{"compound": "4H-SiC", "system": "substitutional vanadium on the Si site next to a vacancy on the Si sublattice, 4H polytype, charge -1, spin 1, on the hexagonal site of Si and the quasi-cubic site of Si, about Cs symmetry, nucleus: V with 4 C at 1.77 to 2.01 Å, part of the defect, 3.1 Å from the atom with the most spin", "method": "DD-PBE0 on HSE06 geometries", "remark": "transition-metal guests' couplings missed their lab check; the orbital term is left out, and may be large", "isotropic ⁵¹V hyperfine coupling constant [MHz]": -0.17, "vanadium-51 axial hyperfine parameter b (with A∥ = a + 2b) [MHz]": 2.27}